Formula  Space group  System  Theory  Power factor S²σ at optimal electron doping at 300 K for a relaxation time of 10 fs [μW/(cm K²)]  (S²σ)_max for hole doping (CRTA, τ = 10 fs, T = 300 K) [μW/(cm K²)]
AlLaH6  R-3m  temperature: 300, doping: 19  a relaxation time of 10 fs in r2SCAN with spin-orbit coupling  19.6  16.6
GaZnBS4  I-4  temperature: 300, doping: 19  a relaxation time of 10 fs in r2SCAN  6.1  26.4
PtI2  C2/m  temperature: 300, doping: 19  a relaxation time of 10 fs in r2SCAN with spin-orbit coupling  21.3  12.2
BaKP  F-43m  temperature: 300, doping: 20  a relaxation time of 10 fs in r2SCAN with spin-orbit coupling  29.2  31.1
LuHI2  R3m  temperature: 300, doping: 19  a relaxation time of 10 fs in r2SCAN with spin-orbit coupling  22.9  5.4
Cu3K3P2  R-3m  temperature: 300, doping: 20  a relaxation time of 10 fs in r2SCAN  13.1  19.0
Cu3N  Pm-3m  temperature: 300, doping: 20  a relaxation time of 10 fs in r2SCAN  12.3  15.1
Pt2TeI2  I-4m2  temperature: 300, doping: 19  a relaxation time of 10 fs in r2SCAN with spin-orbit coupling  7.3  20.9